Simulation summary

## Ca₂LaAgS₄ (P2/m)
HSE06 results
computed band gap: 1.96 eV

## MnCu₄ZnAlGa (P4/mmm), fixed MnCu₄ZnInGa cell
LDA results
computed band gap: 0.00 eV